Computed values

- ZnGa2O4 spinel, neutral oxygen monovacancy (V_O): HSE06 change in net magnetic moment per vacancy 0.00 Bohr magnetons
- orthorhombic Hg2Cd3TeSe4 [Imm2, no. 44]: r2SCAN+rVV10 net spin moment 0.00 μ_B/atom
- orthorhombic HfRuGe2 [Pbam, no. 55]: PBEsol net spin moment 0.00 μ_B/atom
- Zr3ON [R-3], (0001) surface: r2SCAN (remark: on (0001), next to Zr) DFT-r2SCAN energy of side-by-side H2 dissociation products -2.22 eV